DFT results

Task: estimate the HLE16 result for the neutral Si vacancy (V$_{\mathrm{Si}}$) (site 1 of 2) in Sn$_{3}$Si$_{4}$Ge$_{7}$ (R3, #146) (28-site supercell) (remark: doubtful: the moment doesn't fit the electron count, so bands are partly filled on this k-mesh).
Answer: net spin magnetisation per cell 0.907 Bohr magnetons and largest single-site spin moment (m$_{max}$) 0.309 Bohr magnetons

Q: What does r2SCAN+D3(BJ) give for As replacing Pd (As$_{\mathrm{Pd}}$) in In$_{7}$Pd$_{3}$ (Im$\bar{3}$m, #229) (sublattice concentration 1/12) (remark: doubtful: it includes the strain energy of another functional's geometry)?
A: The ΔE$_{sub}$ is 2.10 eV.

Task: estimate the BLYP+D3 result for BiSbSeTe$_{2}$ (P2/m, #10) (remark: doubtful: it includes the strain energy of another functional's geometry).
Answer: Sb$_{2}$SeTe$_{2}$–Bi$_{2}$SeTe$_{2}$ mixing energy (R$\bar{3}$m endmembers as reference) 0.740 meV/atom

Q: What does TM give for In replacing Ag (In$_{\mathrm{Ag}}$) (next to 5 Ag and 7 Au) in Ag$_{5}$Au$_{7}$ (C2/m, #12) (sublattice concentration 1/15) (remark: doubtful)?
A: The density of states within about 0.4 eV of the Fermi energy is 0.248 states/eV per atom.

Q: What does r2SCAN give for Ru replacing Ir (Ru$_{\mathrm{Ir}}$) in IrP$_{2}$ (iridium diphosphide) (P2$_{1}$/c, #14) (sublattice concentration 1/12)?
A: The a-axis length is 5.760 Å, the unit-cell parameter b is 5.809 Å, the unit cell dimension c is 5.866 Å, the mean distance between the dopant and its 6 nearest neighbours is 2.353 Å and the ΔV/V (per-atom volumes) is -0.104 %.

Task: estimate the r2SCAN+D3(BJ)-ATM result for Mg replacing Sb (Mg$_{\mathrm{Sb}}$) (5-fold site) in a sheet of InSb$_{2}$S$_{4}$F (sublattice concentration 1/8) (remark: doubtful).
Answer: CBM depth below vacuum 5.76 eV

Q: What does HSE06 give for the (001) surface of SrAu3Sn2 (C2/m) (13.2 Å film)?
A: The workfunction is 3.53 eV.

Q: What does HSE12s give for Sc2Rh5CuB2 (P4/mbm)?
A: The density of states within about 0.4 eV of the Fermi energy is 0.348 states/eV per atom.

Task: estimate the AM05 result for InPt$_{5}$ (P$\bar{6}$2m, #189).
Answer: density of states within about 0.4 eV of the Fermi energy 0.998 states/eV per atom

Task: estimate the WC result for Al$_{2}$Ni$_{4}$Hf$_{4}$SbAs (I$\bar{4}$, #82) (remark: doubtful: it includes the strain energy of another functional's geometry).
Answer: ΔH$_{f}$ -0.69 eV/atom

Q: What does SevenNet-l3i5 (machine-learned potential) give for Ga$_{4}$B$_{4}$P$_{5}$TeSb$_{2}$ (P1, #1) (pair in the middle configuration)?
A: The E$_{int}$ of the pair (< 0 for attraction) is 0.418 eV.

Q: What does r2SCAN give for WV$_{3}$C$_{4}$ (Fmm2, #42)?
A: The density of states within about 0.4 eV of the Fermi energy is 0.711 states/eV per atom.